DFT results

1. ZnAuTe2 (I-42d): r2SCAN+rVV10 number of 3d electrons per zinc atom in filled states 10, Zn 3d-band center vs. E_F (occupied states) -7.11 eV, number of 5d electrons per gold atom in filled states 9.7, Au 5d-band center vs. E_F (occupied states) -4.10 eV, number of 5s electrons per tellurium atom in filled states 1.9, Te 5s-band center vs. E_F (occupied states) -11.48 eV
2. La2Pd3InSi4 (P-4m2, No. 115): r2SCAN average QTAIM charge of La 1.55 e, average QTAIM charge of Pd -1.05 e, average QTAIM charge of In 0.25 e, average QTAIM charge of Si -0.05 e
3. Ba2CuIrO6 (I4/mmm, No. 139): r2SCAN Cu spin moment magnitude (with SOC) 0.64 Bohr magnetons, Ir spin moment magnitude (with SOC) 1.02 Bohr magnetons, O spin moment magnitude (with SOC) 0.18 Bohr magnetons
4. TaSb2 (C2/m, No. 12): r2SCAN (remark: metallic, and in good metals electrons carry most of the heat) PBEsol Wiedemann-Franz electronic thermal conductivity κ_el at 300 K 16 W m-1 K-1, B/G 1.39, longitudinal sound velocity v_L 4.55 km/s, shear sound velocity 2.76 km/s, Debye-averaged speed of sound 3.05 km/s, Debye temperature θ_D 321 K, theoretical minimum κ_L 0.70 W m-1 K-1